Simulation summary

Task: estimate the r²SCAN+rVV10 result for C18H3BF12 (space group Aea2, no. 41).
Answer: mean C Bader volume 9.5 Å3, mean H Bader volume 5.7 Å3, mean B Bader volume 3.0 Å3 and mean F Bader volume 15.4 Å3

Q: What does r²SCAN give for Au5Cr (space group Cm, no. 8)?
A: The volume is 17 Å3/atom.

Task: estimate the r²SCAN+rVV10 result for C4H14Ga2N2Se5 (space group C2/c, no. 15).
Answer: splitting of the top two valence bands 0.04 eV

Q: What does r²SCAN give for Nb2SnTa (space group Ama2, no. 40)?
A: The unscreened plasma energy of the conduction electrons is 3.43 eV, the lowest unscreened intraband plasma energy over electric-field directions is 3.30 eV, the first (lowest) plasmon energy is 19.27 eV, the solar absorptance α_s (opaque) is 41 %, the luminous transmittance of a 10 nm thick film is 19 % and the width of the hyperbolic region is 0.00 eV.